First-principles data

Formula	Case	Theory	Remark	Result
BuNH2 adsorbed on amorphous SiO2 with 4.1 Si-CH3 per nm²	coverage 0.69 × 10¹⁴ cm⁻², molecular state	r2SCAN+rVV10	one small patch, and a learned potential made the glass	minimum nonbonded H(ads)···O(surf) distance 2.47 angstrom
InGaZnO4 in non-crystalline form	one H2O molecule, transition state at a single cell's bottleneck: centre to nearest atom of the empty glass 1.65 Å, shortest guest–glass separation H···O 1.35 Å	r2SCAN+rVV10	a learned potential made the glass; bonds of the glass change; for the intact gas, which may also react with the glass; the gas reacts beyond the saddle	guest harm. vib. freq. (highest, glass fixed) 3480 cm^-1; rigid-host harmonic frequency ω of guest mode 2 (in descending order of frequency) 1940 cm^-1; harmonic vibrational frequency of the guest's 3rd highest mode with the glass atoms frozen 1480 cm^-1; 4th highest harmonic normal-mode frequency of the gas species with the glass network fixed 1320 cm^-1; 5th highest harmonic normal-mode frequency of the gas species with the glass network fixed 890 cm^-1; 6th highest harmonic normal-mode frequency of the gas species with the glass network fixed 670 cm^-1
gaseous SnMe3(OH)	name: hydroxotrimethyltin	CCSD(T)//ωB97X-D3(BJ)	not checked against measurements; the ion is at best metastable	adiabatic electron affinity (AEA) -0.38 eV; first VDE of the corresponding monoanion 1.02 eV
reactant complex of the gas-phase reaction CoCp(CO) + C6H5OH → CoH(OC6H5)Cp(CO)	triplet; second reactant: a molecular model of a phenolic hydroxyl; surface modeled: an oxidised carbon mask, or a resist	ωB97X-D3(BJ)	-	S_rel (298 K, 1 bar, separated reactants as zero) -155.1 J/(mol K); Σq_Hirshfeld (atoms of reactant 1) -0.14 e; fragment spin population of reactant 1 1.96
hydroxylated monoclinic ZrO2(-111), with 4.5 bridging OH per nm², carrying the product of O-H* + RuCp2 → O-Ru(C5H5)* + CpH	reaction Ru(C5H5)* + H2 → RuH(C5H5)* + H* (with that H on an atom that held the fragment), 1.33 nm² surface unit cell	r2SCAN+rVV10	the precursor's own reaction is doubtful	d(H–O) of the new bond in the product 0.96 angstrom; d(Ru–H) of the new bond in the product 1.70 angstrom
the aqueous cleavage of the Si-O bond of Si(OH)3-OH by HF	3 further explicit waters, etchant at 1 mol/L, associative path	PBE0-D3(BJ)/SMD//B3LYP-D4	this method missed its lab check; the change with temperature is unreliable	base-10 logarithm of the per-bond Eyring rate in s⁻¹ at 80 °C and an etchant concentration of 1 mol L⁻¹ 1.5
baddeleyite-type HfO2	Mg_Hf-C_O pair, q = +1, 3-coordinate O site, point group C1	RPBE at r2SCAN's lattice	-	⟨d(C–O)⟩ over 2 O neighbors of the defect C 1.435 angstrom
amorphous indium gallium zinc oxide with an atomic ratio of In:Ga:Zn = 4:1:1	O atom (bonded to 2 In and 2 Zn; 3.11 Å from the defect) at an O vacancy (charge +2; the missing O was bonded to 1 In, 1 Ga and 2 Zn; nearest metals In at 2.3 Å, Zn at 2.4 Å, Zn at 2.5 Å, Ga at 3.1 Å and Zn at 3.2 Å)	r2SCAN meta-GGA	not checked against measurements; a learned potential made the glass; includes a lasting rearrangement of the glass; without the cell's charged background, about 0.2 eV higher per unit of positive charge; with the core hole its sign may differ	initial-state oxygen 1s core-electron binding energy minus its mean value in the film without defects 0.47 eV; initial-state O 1s core-level binding energy shift relative to the same atom in the defect-free structure 0.14 eV